Computed values

an isolated pair of neutral Sr and Rh atoms, lowest electronic state found, the interaction energy over the bare nuclei's repulsion by scalar-relativistic r2SCAN (remark: not checked against measurements) → screening function (1.3 Å apart) 0.00221, screening function (1.4 Å apart) 0.00140, screening function (1.5 Å apart) 0.000834, screening function (1.6 Å apart) 0.000446, screening function (1.8 Å apart) 1.61e-05, screening function (2 Å apart) -0.000149
amorphous Si2N2O, reaction Si-O + H2O → Si-OH + H-O of one molecule with one Si-O bond, at one 1.64 Å bond picked as typical, with the attacked Si bonded to 1 O and 3 N, and the leaving O to 2 Si at an angle of 128° to the bond by r2SCAN+rVV10 (remark: this method missed its lab check on reaction energies; a learned potential made the glass; other bonds change too; the attacked bond doesn't fully break) → reaction energy (from the free gas and the empty glass, negative if favourable) 1.32 eV
alpha-Al2O3 in R-3c, Cu on Al's site, charge -1, spin 1/2, about C1 symmetry, nucleus: Al with 6 O at 1.84 to 1.98 Å, 3.54 Å from the atom with the most spin by HSE06 (remark: the isotropic part lacks core polarization) → isotropic ²⁷Al hyperfine coupling a 2.64 MHz, axial ²⁷Al hyperfine coupling b (A∥ = a + 2b) 0.74 MHz
gas-phase electron-impact dissociative ionization e + AsS$_{2}$ → AsS⁺ + S + 2e by CCSD(T)//ωB97X-D3(BJ) (remark: not checked against measurements) → thermochemical threshold energy at 0 K 10.33 eV
In$_{4}$PtSr in Cmcm, r2SCAN structure, axes a < c < b by PBEsol + Boltzmann transport with a constant mean free path (remark: not checked against measurements) → transverse orbital magnetoresistance Δρ/ρ (averaged over three axes, with field times mean free path at 100 T nm) 3.5 %, transverse orbital magnetoresistance Δρ/ρ (averaged over three axes, with field times mean free path at 1000 T nm) 63 %, longitudinal orbital magnetoresistance Δρ/ρ (averaged over three axes, with field times mean free path at 100 T nm) 1.4 %, longitudinal orbital magnetoresistance Δρ/ρ (averaged over three axes, with field times mean free path at 1000 T nm) 20 %
gas-phase dissociation SiF3(NEt2) → SiF2(NEt2) + F by PBE0-D3(BJ)//ωB97X-D3(BJ) (remark: not checked against measurements) → bond dissociation energy at 0 K 6.72 eV
the reactant complex of the gas-phase ligand exchange ScBr3 + SiH2Cl2 → ScBr2Cl + SiH2BrCl, singlet by ωB97X-D3(BJ) → entropy at 298 K and 1 bar relative to the separated reactants -152.4 J/(mol K), total Hirshfeld charge on the first reactant's atoms -0.25 e
WOCl$_{4}$ on an unpassivated Si(100) wafer surface, p(2×2) with buckled dimers, coverage 0.85 per nm², intact by ωB97M-V//r2SCAN+rVV10 (remark: the same calculation in r2SCAN+rVV10 missed its lab check; not fully relaxed; at best metastable, as a reacted form is lower in r2SCAN+rVV10) → adsorption energy (negative if bound) -3.30 eV
gas-phase electron-impact dissociative ionization Nb(OH) + e⁻ → Nb⁺ + OH + 2e⁻ by PBE0-D3(BJ)//ωB97X-D3(BJ) (remark: not checked against measurements; an atom's spin-orbit lowering may be too small) → thermochemical threshold energy at 0 K 11.46 eV
gaseous MoO2Cl(OtBu), name: (tert-butoxo)chlorodioxomolybdenum by binary-encounter-Bethe (BEB) theory on Hartree-Fock orbitals with an ωB97M-V threshold (remark: not checked against measurements; Hartree-Fock's electronic state may differ from DFT's) → total electron-impact ionization cross section at 100 eV 19.5 Å², total electron-impact ionization cross section at 200 eV 16.2 Å², total electron-impact ionization cross section at 500 eV 9.86 Å², total electron-impact ionization cross section at 1000 eV 6.07 Å²
amorphous In-Zn oxide (In:Zn = 1:3), O atom (bonded to 4 Zn; 2.71 Å from the defect) at an O vacancy (charge 0; the missing O was bonded to 2 In and 1 Zn; nearest metals Zn at 1.6 Å, In at 1.9 Å, In at 2.3 Å, Zn at 2.7 Å and Zn at 3.1 Å) by HSE06 on r2SCAN geometries (remark: such values missed their lab check; a learned potential made the glass; it may ionize in a larger cell) → quadrupole coupling C_Q of ¹⁷O 3.19 MHz
isolated Zn⁰–Ba⁰ atom pair, lowest electronic state found, classical scattering by the repulsive part of the potential, Zn striking Ba at rest, by laboratory energy by scalar-relativistic r2SCAN (remark: not checked against measurements) → nuclear stopping cross section (at 148 eV) 299 eV Å², nuclear stopping cross section (at 443 eV) 560 eV Å², nuclear stopping cross section (at 1476 eV) 1050 eV Å², nuclear stopping cross section (at 4428 eV) 1670 eV Å²